optB88-vdW on rev-vdW-DF2 geometries predicts that an ordered monolayer of the sulfonic acid C4H10O3S (R-SO3H → RSO3* + H*, R = butyl, H* on a surface anion) on clean β-Ga2O3(010) (remark: this kind of calculation missed its lab check) has a packing density with the lowest energy per molecule (out of 1.46, 2.91 and 4.37) of 1.46 molecules/nm².